First-principles data

| Formula | Space group | System | Theory | Substitution energy E_sub [eV] |
|---|---|---|---|---|
| cooperite (PtS) | - | point defect N_S, -1% (001) epitaxial strain, dopant fraction 1/16 | SevenNet-l3i5 (machine-learned potential) | 3.26 |
| GaBSb2 | R3m, rhombohedral | point defect Sn_Sb (next to 3 B and 1 Ga), substitution level 1/14 | PET-OMat-S (machine-learned potential) | -0.15 |